Within r2SCAN, a (100)-oriented Ba2Pt3O8 surface (space group C2/m) (terminated by Ba over 3 O) (remark: The ionisation energy lies outside the usual range, so it may be wrong) is found to have a direction-averaged surface stress (tensile positive) of 0.2 N/m. The (100) surface of LaSi (space group Cmcm) (ending in LaSi over LaSi) was studied in r2SCAN, where its direction-averaged surface stress (tensile positive) equals 0.6 N/m. Within r²SCAN+rVV10, a (010)-oriented La6SiP4 surface (space group Cmcm) (terminated by 2 La over La) is found to have a direction-averaged surface stress (tensile positive) of -0.6 N/m. Within r2SCAN, the (10-11) surface of La5Ge3 (space group P63/mcm) (ending in La over Ge) is found to have a direction-averaged surface stress (tensile positive) of 1.0 N/m. a (001)-oriented K2PtTe2 surface (space group Immm) (terminated by K over PtTe2) was studied in r²SCAN+rVV10, where its direction-averaged surface stress (tensile positive) equals -0.1 N/m. The (011) surface of BaNi2Si (space group Pmmn) (ending in Ba over Ni) was studied in r2SCAN, where its direction-averaged surface stress (tensile positive) equals 1.5 N/m. a (110)-oriented La5Ir4Sn10 surface (space group P4/mbm) (terminated by half a layer of La over 2 Sn) was studied in r2SCAN, where its direction-averaged surface stress (tensile positive) equals 1.1 N/m. a (001)-oriented BaNiSi2 surface (space group Pmmn) (terminated by Ba over 2 Si) was studied in r2SCAN, where its direction-averaged surface stress (tensile positive) equals 0.6 N/m. a (001)-oriented Ag3SnP7 surface (space group P2_1/m) (terminated by 3 Ag over 3 P) was studied in r2SCAN, where its direction-averaged surface stress (tensile positive) equals -0.6 N/m. a (010)-oriented SnIrS surface (space group P2_1/c) (terminated by Sn over S) was studied in r2SCAN, where its direction-averaged surface stress (tensile positive) equals 0.3 N/m. The (101) surface of Ce2NiGa10 (space group I4/mmm) (ending in Ga over Ga, Ga, Ga and Ce) was studied in r2SCAN, where its direction-averaged surface stress (tensile positive) equals 2.0 N/m. a (001)-oriented Ba2Sb2O2Se3 surface (space group C2/m) (terminated by half a layer of Se over Sb, Se and O) was studied in r²SCAN+rVV10, where its direction-averaged surface stress (tensile positive) equals -0.2 N/m. Within r2SCAN, a (010)-oriented Ti4NiC2 surface (space group Cmcm) (terminated by half a layer of Ti over Ti) is found to have a direction-averaged surface stress (tensile positive) of 1.3 N/m. The (001) surface of Ca5Pd2In (space group I4/mcm) (ending in half a plane of In over 2 Ca) was studied in r2SCAN, where its direction-averaged surface stress (tensile positive) equals 0.0 N/m. a (001)-oriented LaAuZn3 surface (space group Cmcm) (terminated by half a layer of Zn over LaAuZn) was studied in r2SCAN, where its direction-averaged surface stress (tensile positive) equals 0.8 N/m. a (10-17)-oriented Fe6Si surface (space group R-3m) (terminated by Fe6Si over Fe6Si) was studied in r2SCAN, where its direction-averaged surface stress (tensile positive) equals 2.0 N/m. Within r²SCAN+rVV10, the (110) surface of C6H4Cl3CsN2O3 (space group P21/m) (ending in half a plane of H over 2 H, N, O, half a plane of H and OCl) is found to have a direction-averaged surface stress (tensile positive) of 0.1 N/m. a (100)-oriented Cd2ZnSe3 surface (space group Imm2) (terminated by Cd2ZnSe3 over Cd2ZnSe3) was studied in r²SCAN+rVV10, where its direction-averaged surface stress (tensile positive) equals 0.3 N/m. a (100)-oriented ordered GeTe0.5Se0.5 surface (space group Pmc2_1) (terminated by half a layer of GeTe over GeSe) was studied in r²SCAN+rVV10, where its direction-averaged surface stress (tensile positive) equals 0.8 N/m. Within r2SCAN, the (001) surface of FeGa4Al (space group I4/mcm) (ending in half a plane of Al over 2 Ga) is found to have a direction-averaged surface stress (tensile positive) of 0.4 N/m. a (100)-oriented NbCoIrZn surface (space group F-43m) (terminated by half a layer of CoIr over NbZn) was studied in r2SCAN, where its direction-averaged surface stress (tensile positive) equals 2.8 N/m. The (110) surface of Hf2Pd2InBi (space group I-42d) (ending in Hf2Pd2InBi over Hf2Pd2InBi) was studied in r2SCAN, where its direction-averaged surface stress (tensile positive) equals 1.3 N/m. Within r2SCAN, a (110)-oriented cubic Laves phase SrRh2 surface (terminated by half a layer of Rh over SrRh) is found to have a direction-averaged surface stress (tensile positive) of 0.6 N/m. A (100) slab of vanadium pentafluoride (VF5) (space group Pnma) (terminated by 2 F (out of VF2) over half a layer of F, half a layer of F, V, V (out of VF2), F, 3 F, 3 F, F, VF2, V and 4 F) was studied in r²SCAN+rVV10, where its direction-averaged surface stress (tensile positive) equals 0.0 N/m. Within r2SCAN, the (0001) surface of Ta14AuS2 (space group R-3) (ending in Ta3S over Ta) is found to have a direction-averaged surface stress (tensile positive) of 3.3 N/m. Within r2SCAN, the (100) surface of HfTiN2 (space group P4/mmm) (ending in half a plane of HfN over TiN) is found to have a direction-averaged surface stress (tensile positive) of 2.2 N/m. The (001) surface of BaAu2GeS4 (space group C2221) (ending in half a plane of Ba over S) was studied in r2SCAN, where its direction-averaged surface stress (tensile positive) equals 0.1 N/m. a (001)-oriented Sr2LaPt surface (space group P4/nmm) (terminated by Sr over Sr and Pt) was studied in r2SCAN, where its direction-averaged surface stress (tensile positive) equals 0.2 N/m. Within r2SCAN, the (110) surface of MgSc5N6 (space group C2/m) (ending in half a plane of Sc over N, Sc, N and Sc) is found to have a direction-averaged surface stress (tensile positive) of -0.5 N/m. a (10-11)-oriented Sc4Ir2Cu surface (space group R-3m) (terminated by Sc over Ir, Sc and Cu) was studied in r2SCAN, where its direction-averaged surface stress (tensile positive) equals 0.7 N/m. a (101)-oriented scheelite strontium tungstate surface (space group I4_1/a) (terminated by Sr over O) was studied in r2SCAN, where its direction-averaged surface stress (tensile positive) equals 0.0 N/m. Within r2SCAN, a (111)-oriented BaNi2Si2 surface (space group Cmcm) (terminated by Si over Ni) is found to have a direction-averaged surface stress (tensile positive) of 0.0 N/m.